Computed values

LaAl2Ge2 (space group P-3m1), -0.75% biaxial strain in the (0001) plane
functional: PET-MAD-S 1.6 (machine-learned potential)
lowest q = 0 optical phonon frequency ν_opt (minus sign if imaginary): 95.08 cm^-1

Sn2CGe (space group P3m1)
functional: PET-OMat-S (machine-learned potential)
C44: 25.54 GPa
Poisson's ratio (Voigt–Reuss–Hill average): 0.314
Vickers hardness predicted by an empirical model: 3.988 GPa
aggregate compressional wave velocity VP: 4.071 km s⁻¹
shear sound speed (polycrystalline): 2.121 km s⁻¹
elastic Debye temperature θD: 249.3 K